Computed values

formula; case; functional; remark; mean length of its Ga-O bonds to the surface (before the kick) [Å]; Ga-O bond length within the group (before the kick) [Å]; O-H bond length within the group (before the kick) [Å]; total Bader charge of the group (before the kick) [e]; Bader charge of the kicked Ga (before the kick) [e]; mean Bader charge of the O bonded to it (before the kick) [e]
rearranged form of amorphous InGaZnO4 with OH; recoil ejection of Ga(OH) from the surface, Ga(OH) launched as a whole along the outward normal, its Ga having 3 bonds to surface O and lying 2.48 Å below the outermost atom, 1.16 nm² surface cell, T = 0 K; DFT-r2SCAN; a learned potential made the glass; 1.87; 1.83; 0.97; 1.24; 1.90; -1.28